Formula  Space group  System  Method  Remark  Result
ordered Ge₀.₅Si₀.₅O₂  Cmmm  (010) facet, t_film = 12.3 Å  PBE  doubtful: it includes the strain energy of another functional's geometry  surface formation energy 0.8 J/m2
ZrSSe  P3̄m1  2D slab, layer count 1  rev-vdW-DF2  -  cleaving energy 0.3 J/m2
tetragonal lead(II) titanate  -  bismuth replacing titanium, site fraction 1/6  LDA  -  total spin moment ms of the cell 0.998 μ_B; largest atomic spin magnetic moment 0.208 μ_B
Ge₃Si₄  P1  neutral germanium on the silicon site (site 4 of 8), Si-rich limit, 28-atom supercell  r²SCAN  -  formation energy E_f 0.0 eV
ordered Ge₁.₅Si₁.₅N₄  C2  neutral nitrogen-site vacancy (site 4 of 4), simulation box of 28 atoms  LAK  -  total spin moment ms of the cell 1 μ_B; largest atomic spin magnetic moment 0.249 μ_B
ordered Sc₀.₅In₀.₅N  Pmmn  -  PET-OMat-S+D3(BJ) (machine-learned potential)  -  polycrystalline shear modulus in the Voigt-Reuss-Hill approximation 110.0 GPa; Young's modulus E in the Hill approximation 274.4 GPa; Poisson's ratio (Voigt–Reuss–Hill average) 0.247; longitudinal wave velocity of the polycrystalline aggregate 7.091 km s⁻¹; transverse sound velocity vt of the polycrystalline aggregate 4.109 km s⁻¹; Debye temperature (elastic) 593.6 K
Hg₃SeTe₂  I4̄m2  (100) facet, t_film = 6.8 Å  r²SCAN  -  computed Eg (direct) 0.801 eV
BiSbSeTe₂  P2/m  iodine replacing tellurium (next to 2 Bi and 1 Sb), 25% I substitution  r2SCAN+D3(BJ)  -  computed electronic gap between occupied and empty levels 0.000 eV
SrAl₄  I4/mmm  zinc replacing aluminum (4-fold site), site fraction 1/20  PBEsol  -  energy of substitution -0.1 eV
InSbSe₃  R3m  2D slab, layer count 1  r2SCAN+D4  doubtful  CBM depth below vacuum 4.5 eV
Li₇Mg  Im3̄m  -  PBEsol  -  heat of formation 0.0 eV per atom
Hf₃S₂Se₂Te₂  C2/m  -  r²SCAN  -  computed bandgap energy 0.0 eV